DFT results

With r²SCAN, we obtain for Ba2C3Cs2O9 [I213] an elastic stiffness constant C11 of 72.2 GPa, an elastic stiffness constant C12 of 25.3 GPa and an elastic stiffness constant C44 of 11.3 GPa.